Crystal & Case & Functional & Remark & Activation barrier (from the adsorbed state) [eV] & Transition-state energy (relative to the separated reactants) [eV] \\
\hline
silanol-terminated alpha-cristobalite SiO2 (101) surface, 4.9 OH nm⁻², all single silanols & etch step (*CH2)2(*O)SiF + HF(g) + NH3(g) → (*CH2)(*O)SiF2 + *CH3 + NH3(g) (HF breaking the Si-C back bond, with NH3 as the proton's relay; CH2 in place of two of the site's O neighbours), lateral cell area of 1.63 nm² & ωB97M-V//r2SCAN+rVV10 with a CCSD(T) cluster correction & r2SCAN+rVV10 missed its lab check on barriers; a higher saddle may lie on the way; the saddle covers only a later part of the step & 1.97 & 0.67 \\